DFT (PBEsol) run on In2TaNbO8 in P2, -2.4% biaxial strain in the (010) plane finished: distance from tantalum to the furthest atom in its first coordination sphere = 2.115 angstrom, ε⊥ (normal to the (010) plane) = 2.692 %
DFT (PBEsol) run on tetragonal PtPdAuGa in P4mm finished: V/N = 15.1 Å³ per atom
SevenNet-l3i5 (machine-learned potential) run on Sn4SiGe3 in R3m finished: ΔHf = 0.07 eV atom⁻¹
rev-vdW-DF2 run on Zr3W3C5 in Cm, +2% biaxial strain in the (001) plane finished: average DOS within approximately ±0.4 eV of the Fermi level = 0.386 states/eV per atom, E_strained − E_unstrained = 13.07 meV per atom, half-trace of the in-plane stress tensor (compression negative) = 8.216 GPa